Calculated properties

PtSCl₂ in P1̄, #2 / vdW-DF-C09 (remark: doubtful: it relaxed to a cell whose proportions differ from the given one's by over 8%) / volume 20.9 Å³/atom